First-principles data

HfCu4ZnAl2 in P4/mmm, No. 123 / MACE-MPA-0 (machine-learned potential) / ΔE_f: -0.22 eV/atom
SrCaAuSb in F-43m, No. 216 / r²SCAN / m_e*: 0.17 m_e
Ir3ZnGa2 in P4/mmm, No. 123 / PBEsol / mean density of states in a window of roughly ±0.2 eV centred on E_F: 0.187 states/eV per atom / polycrystalline shear modulus in the Voigt-Reuss-Hill approximation: 101.6 GPa / Hill-averaged Young's modulus: 267.8 GPa / C11: 370.2 GPa / C12: 185.8 GPa / C13: 181.0 GPa
RbAuS2 in Pmmm, No. 47 / TPSS / volume per atom: 29.5 A^3/atom
Pt2CoNi in C2/m, No. 12 / SevenNet-l3i5 (machine-learned potential) / ΔE_f: -0.04 eV/atom
Ir2Pt in Immm, No. 71 / r²SCAN / mean density of states in a window of roughly ±0.2 eV centred on E_F: 1.214 states/eV per atom / avg. Fermi velocity v_F: 4.589 10⁵ m/s / polycrystalline shear modulus in the Voigt-Reuss-Hill approximation: 169.2 GPa / Hill-averaged Young's modulus: 435.4 GPa / Poisson's ratio (Hill): 0.287 / v_L (polycrystal): 5.080 km s⁻¹
FeSn in Cmmm / PBEsol+DMFT / long-time d-shell moment in the paramagnet (maximum over sites): 1.585 μ_B / largest instantaneous d-shell magnetic moment: 2.204 μ_B / quasiparticle mass renormalisation: 3.916
Y2Ag2Se3S in Cm, No. 8, at 2 GPa / GAM / volume per atom: 26.2 A^3/atom
LiVS3 in Cm, No. 8 / PET-MAD-S 1.6 (machine-learned potential) / lowest zone-center optical phonon frequency (negative if imaginary): 108.9 cm^-1
Ag2CuTaTe4 in P-42m, No. 111 / r²SCAN / hole eff. mass (directional harmonic avg.): 0.611 m_e
Zr2Ir3Al2 in R-3m, No. 166, at the lattice parameters of Zr2Ir3In2 / PET-OMat-S (machine-learned potential) (remark: without LO-TO splitting) / highest phonon wavenumber at q = 0 (without LO–TO splitting): 245 cm^-1
TaAl in P2_13, No. 198, at the lattice parameters of TaSn / r²SCAN / mean density of states in a window of roughly ±0.2 eV centred on E_F: 0.843 states/eV per atom
Sc6AsP2Se3 in C2/m / LDA / volume per atom: 18.5 A^3/atom
TaAsO5 in P4/nmm, -3.6% uniaxial strain along [110] / r²SCAN / computed electronic band gap: 4.47 eV
InGa2Al3P6 in P-4m2, No. 115 / PBEsol / static ε_r: 11.8
1T-HfTe2 / r2SCAN+D3(BJ) / lattice parameter a: 3.972 Å / lattice parameter c: 6.766 Å / ρ: 7.790 g/cm3 / average nearest-neighbor distance: 2.881 Å / average nearest-neighbor distance around Hf (CN = 6): 2.881 Å; vs measured: a = 3.949, c = 6.651 Å (octahedral coordination)